Calculated properties

LDA predicts that VNiSi (F-43m) has an enthalpy of formation of -0.38 eV atom⁻¹. GFN1-xTB (tight binding) predicts that Ni4GeSi3 (P21) (-3% biaxial strain in the (001) plane) (remark: doubtful: it relaxed to a cell whose proportions differ from the given one's by over 8%) has an energy difference ΔE with respect to the unstrained lattice of 7.035 meV atom⁻¹ and an average in-plane stress (tensile positive) of -2.613 GPa.